Simulation summary

* tetragonal Mg₆CdZnO₈ (space group #123), zinc vacancy defect (Vac(Zn)): DD-RSH-CAM (remark: further charges may be stable) charge-state transition level (2+/-) referenced to the VBM 0.33 eV, charge-state transition level (2+/-) under the CBM 4.27 eV, charge-state transition level (-/2-) referenced to the VBM 0.47 eV, charge-state transition level (-/2-) under the CBM 4.12 eV
* tetragonal Cd₂OSe (space group #122), oxygen self-interstitial (Oᵢ), in the growth that favours it most: r²SCAN with HSE06 band edges formation energy with the Fermi level at midgap 1.28 eV